First-principles data

## three-coordinated Si bonded to one Ge, one O and one Si near the interface of HfO2/SiO2 on Si0.75Ge0.25(001) biaxially strained to Si, 0.6 Å into the Si0.75Ge0.25 from interface 1, the upper (001) face of Si0.75Ge0.25 against SiO2, total charge 0, reaction: Si-H + NH3 → Si-NH2 + H2
r²SCAN results
remark: one path at one site in one model; an end point may not be fully relaxed; the products have a lower arrangement; not checked against measurements
E_final − [E(isolated neutral passivated site) + E(NH3, gas)]: 0.84 eV